compound; case; method; remark; result
ZrCl₄/α-cristobalite SiO₂(101), single-silanol density 4.9 nm⁻²; coverage 0.61 per nm², intact; r²SCAN+rVV10; -; "net Bader charge on the adsorbate -0.03 e; vacuum level shift on adsorption 0.71 eV"
the gas-phase dissociative electron attachment e⁻ + AlH2(NMe3) → AlH2⁻ + NMe3; -; ωB97M-V//ωB97X-D3(BJ); not checked against measurements; thermochemical threshold energy at 0 K 0.02 eV
gas-phase dissociative electron attachment e⁻ + AlH3(NHMe2) → AlH3⁻ + HNMe2; -; ωB97M-V//ωB97X-D3(BJ); not checked against measurements; thermochemical threshold energy at 0 K 1.09 eV
amorphous oxide of In and Zn in the atomic ratio 5:1; O atom (bonded to 4 In at 2.10 to 2.37 Å), defect-free, quenched sample 2; LAK on r²SCAN geometries; "such values missed their lab check; a learned potential made the glass"; quadrupole coupling C_Q of ¹⁷O 2.74 MHz
gaseous TaO2Br; name: bromodioxotantalum; binary-encounter-Bethe (BEB) theory on Hartree-Fock orbitals with an ωB97M-V threshold; "not checked against measurements; Hartree-Fock's electronic state may differ from DFT's"; "total electron-impact ionization cross section at 100 eV 10.1 Å²; total electron-impact ionization cross section at 200 eV 8.28 Å²; total electron-impact ionization cross section at 500 eV 5.00 Å²; total electron-impact ionization cross section at 1000 eV 3.06 Å²"
a single Ru adatom on one layer of pseudomorphic W on Mo(110); -; r²SCAN+rVV10; the added element's arrangement is assumed; "distance to the nearest W atom (at its lowest site) 2.40 Å; height above the clean surface's outermost atom (at its lowest site) 1.79 Å; Bader charge (at its lowest site) -0.63 e; magnitude of its Hirshfeld spin moment (at its lowest site) 0.00 μB"
monoclinic HfO₂, space group P21/c, with In on 3.12% and Nb on 3.12% of cation sites; stress-free, one quasi-random Hf30InNbO64 cell; DFT (LDA); not checked against measurements; energy relative to the polar Pca21 phase -46.4 meV per formula unit
adsorbate-free W(110); "Al atom (in C2H5Al; bonded to C, and to 4 W of the surface) of reacted AlEt3 (split into C2H5Al (on W) and 2 × C2H5 (on W)), coverage 0.88 per nm²"; RPBE ΔSCF on r²SCAN+rVV10 geometries; "its lab check passed, but had no case like this; its calibration, in a metal, may not carry over; other products may be lower"; core-level Al 2p3/2 binding energy (from the Fermi level, calibrated to one measured line) 71.90 eV
amorphous InGaZnO4 of low density (4.75 g/cm³); O atom (bonded to 1 In, 1 Ga and 1 Zn at 1.85 to 2.06 Å), defect-free, quenched sample 2; DFT (r2SCAN); "such values missed their lab check; a learned potential made the glass"; "quadrupole coupling C_Q of ¹⁷O 4.37 MHz; field-gradient asymmetry η 0.65"
amorphous Ga₂O₃ (a-Ga₂O₃); "O atom (bonded to 3 Ga; 2.95 Å from the defect) at an O vacancy (charge 0; the missing O was bonded to 3 Ga; nearest metals Ga at 1.4 Å, Ga at 1.5 Å, Ga at 2.3 Å, Ga at 3.2 Å and Ga at 3.6 Å)"; LAK on r²SCAN geometries; "such values missed their lab check; a learned potential made the glass; the sign means little, as η is near 1"; quadrupole coupling C_Q of ¹⁷O 5.42 MHz
Si(001) with an overlayer of Si₃N₄; "Si vacancy with added 2 H (charge 0; 4.3 Å into the Si from the interface; nearest its centre are H at 0.9 Å, H at 0.9 Å and Si at 2.3 Å) in a stack"; PBEsol on HSE06 geometries; "atoms' shifts narrowly missed their lab check; one small model of the interface"; initial-state Si 2p binding-energy shift caused by the defect (one atom 4.5 Å from the defect's centre) 0.06 eV
alpha-beryllium oxide; vanadium substitutional on beryllium; hybrid DFT (HSE06); this method missed its lab check on levels; "zero phonon line (hole capture at charge 0) 5.23 eV; relaxation energy (hole capture at charge 0) 1.21 eV; mean phonon energy (hole capture at charge 0) 103 meV; lower bound on the Huang Rhys factor (hole capture at charge 0) 11.8; classical barrier to nonradiative capture (hole capture at charge 0) 3.33 eV; emission peak if radiative (hole capture at charge 0) 4.02 eV"